Compound; System; Functional; Remark; D(0 K) [eV]
removal of one neutral chlorine atom from AlCl(NH2)2⁺ in vacuum to leave Al(NH2)2⁺; -; ωB97M-V//ωB97X-D3(BJ); not checked against measurements; 2.38
the gas-phase dissociation W(tBu)F5⁺ (in loosely held pieces) → W(tBu)F4⁺ + F; -; ωB97M-V//ωB97X-D3(BJ); not checked against measurements; 4.17
gas-phase dissociation ZnEtBr⁻ → ZnBr⁻ + C2H5; -; ωB97M-V//ωB97X-D3(BJ); not checked against measurements; 0.95
gas-phase dissociation WCp(CO)2(NO)⁺ → WCp(CO)2⁺ + NO; -; ωB97M-V//ωB97X-D3(BJ); "not checked against measurements; far from the other functionals; a ground state's spin is unsure"; 3.10
removal of one neutral oxygen atom from RuOBr2⁺ in vacuum to leave RuBr2⁺; -; ωB97M-V//ωB97X-D3(BJ); "not checked against measurements; a ground state's spin is unsure"; 3.89
gas-phase dissociation Si(OtBu)⁻ → Si + OtBu⁻; -; ωB97M-V//ωB97X-D3(BJ); not checked against measurements; 3.16
gas-phase dissociation Hdmap⁺ → CH3CH(CH2)OH + NMe2⁺; parent molecule: 1-dimethylamino-2-propanol; ωB97M-V//ωB97X-D3(BJ); "not checked against measurements; a ground state's spin is unsure; the ion is taken intact, though it has a lower isomer"; 4.73
removal of one neutral bromine atom from GeHBr2⁺ in vacuum to leave GeHBr⁺; -; ωB97M-V//ωB97X-D3(BJ); not checked against measurements; 3.16
gas-phase dissociation MoO2Cl(OMe)⁻ → MoO2(OMe) + Cl⁻; -; ωB97M-V//ωB97X-D3(BJ); not checked against measurements; 2.70
reaction CF3COF⁺(g) → CF3⁺(g) + FCO(g); parent molecule: trifluoroacetyl fluoride; ωB97M-V//ωB97X-D3(BJ); not checked against measurements; 0.62
gas-phase dissociation SnHEt⁺ → SnH⁺ + C2H5; -; ωB97M-V//ωB97X-D3(BJ); not checked against measurements; 1.53
gas-phase dissociation RhCp(CO)(OH2)⁺ → RhCp(CO) + H2O⁺; -; ωB97M-V//ωB97X-D3(BJ); "not checked against measurements; a ground state's spin is unsure"; 7.00
gas-phase dissociation ZrCl3(OCH2CF3)⁺ (rearranged) → ZrCl3⁺ + OCH2CF3; -; ωB97M-V//ωB97X-D3(BJ); not checked against measurements; 2.27
dissociation of Mo(O)HCl⁻ into MoOCl⁻ and H in the gas phase; -; ωB97M-V//ωB97X-D3(BJ); "not checked against measurements; a ground state's spin is unsure"; 3.20
gas-phase dissociation YHEt2⁺ (rearranged) → YHEt⁺ (rearranged) + C2H5; -; ωB97M-V//ωB97X-D3(BJ); not checked against measurements; 1.04
reaction Sb(SiH3)2⁺(g) → Sb(SiH3)⁺(g) + SiH3(g); -; ωB97M-V//ωB97X-D3(BJ); not checked against measurements; 2.62
gas-phase dissociation GaMe2(dmae)⁺ → GaMe2⁺ + dmae; dmae: 2-dimethylaminoethoxo; ωB97M-V//ωB97X-D3(BJ); not checked against measurements; 2.62
removal of one neutral sulfur atom from WSCl3⁺ in vacuum to leave WCl3⁺; -; ωB97M-V//ωB97X-D3(BJ); "not checked against measurements; a ground state's spin is unsure"; 5.25
gas-phase dissociation BH3(OMe2)⁺ → BH3 + Me2O⁺; -; ωB97M-V//ωB97X-D3(BJ); not checked against measurements; 1.60
neutral loss of CH3CO from rearranged gaseous OAc⁺ yielding O⁺; parent molecule: the neutral radical of the acetato ligand; ωB97M-V//ωB97X-D3(BJ); not checked against measurements; 10.55
S⁻ formation from gas-phase SrS⁻ by Sr atom loss; -; ωB97M-V//ωB97X-D3(BJ); not checked against measurements; 2.39
gas-phase dissociation SiCl3(NHMe)⁺ → SiCl3 + NHMe⁺ (rearranged); -; ωB97M-V//ωB97X-D3(BJ); not checked against measurements; 1.27
the gas-phase dissociation Sn(tBu)(NMe2)3⁻ → Sn(NMe2)3 + tBu⁻; -; ωB97M-V//ωB97X-D3(BJ); not checked against measurements; 2.53
gas-phase fragmentation of S2F2⁺ to F⁺ and neutral SSF; parent molecule: disulfur difluoride; ωB97M-V//ωB97X-D3(BJ); not checked against measurements; 10.42